First-principles data

r2SCAN predicts that Al3 Mn4(100) surface (space group No. 12) has a work function of 4.16 eV.

PBEsol gives A15 Nb3Ga a magnetic moment of 0.00 μB per atom.